Crystal  Symmetry  Method  Remark  Result
RbLaIn₂Br₆  No. 146  r2SCAN+rVV10 shifted to the HSE06 gap  -  refractive index at long wavelengths 1.93; electronic permittivity 3.72; refractive index at 589 nm 2.00; birefringence at long wavelengths 0.029; birefringence at 589 nm 0.034; Abbe number 18
MgWPt₆  No. 123  r²SCAN  -  volume 15.2 Å³/atom
HfCuZnSn  No. 47  r²SCAN  -  interband ε2 (3 eV) 13; interband ε2 (5 eV) 12
PmTmCl₃  No. 12  r2SCAN+rVV10 shifted to the HSE06 gap  4f levels left out  calculated onset above band gap 0.18 eV; onset of direct absorption at 10 per μm 1.47 eV; direct absorption at 589 nm 30 per μm; efficiency of an ideal solar cell 0.5 μm thick by direct absorption 27.5 %